O interstitial in amorphous In-Ga-Zn-O (In:Ga:Zn = 1:3:6), mean of the values at the individual sites
functional: HSE06 + transition-state theory with r2SCAN prefactors
remark: a learned potential made the glass; not checked against measurements; it may sooner change its charge at most sites; a lower hop is often missed
log10 k_hop, O-O bond passing to a different O pair via the lowest barrier, k in s⁻¹, q = 0, 100 °C: -6.3
log10 k_hop, O-O bond passing to a different O pair via the lowest barrier, k in s⁻¹, q = 0, 250 °C: -0.8
log10 k_hop, O-O bond passing to a different O pair via the lowest barrier, k in s⁻¹, q = 0, 400 °C: 2.2